DFT results

Task: estimate the GGA-PBEsol result for CsRbLiInCl6 [F-43m, No. 216].
Answer: static dielectric constant 12.8

Task: estimate the GGA-PBEsol result for Ti2N2O [Cmc21, No. 36].
Answer: static dielectric constant 11.7

Q: What does GGA-PBE give for Zn4Ge2SnSiN8 [P1, No. 1]?
A: The static dielectric constant is 11.5.

Q: What does GGA-PBEsol give for Sc2MgO4 [Fd-3m]?
A: The static dielectric constant is 15.2.

Task: estimate the GGA-PBE result for cadmium metastannate (CdSnO3) [C2/m, No. 12] (remark: doubtful).
Answer: static dielectric constant 12.9

Q: What does GGA-PBE give for HfZr2TiO8 [C222, No. 21]?
A: The static dielectric constant is 24.6.

Q: What does GGA-PBE give for TiSiC2 [P3m1, No. 156] (remark: doubtful)?
A: The static dielectric constant is 23.1.

Task: estimate the GGA-PBE result for GeSi2N4 [Pm, No. 6].
Answer: static dielectric constant 8.9

Task: estimate the GGA-PBEsol result for Sr2MgMoO6 [I4/m].
Answer: static dielectric constant 24.2

Q: What does GGA-PBE give for Ga2ScN3 [Cm, No. 8]?
A: The static dielectric constant is 12.4.

Task: estimate the GGA-PBE result for Rb2PtC2 [P-3m1, No. 164] (remark: doubtful).
Answer: static dielectric constant 12.6

Q: What does RPBE give for ordered AlAs0.25P0.75 [P-43m, No. 215]?
A: The static dielectric constant is 10.6.

Task: estimate the LDA result for Au4O3S3 [C2] (remark: doubtful).
Answer: static dielectric constant 15.8

Task: estimate the GGA-PBE result for zinc silicon nitride (ZnSiN2) [P3m1, No. 156] (remark: doubtful).
Answer: static dielectric constant 11.0

Q: What does PBE+D3(BJ) give for ordered BeBr0.5Cl1.5 [Cm, No. 8]?
A: The static dielectric constant is 3.7.

Task: estimate the GGA-PBEsol result for ordered BeTe0.25Se0.75 [P-43m, No. 215].
Answer: static dielectric constant 8.1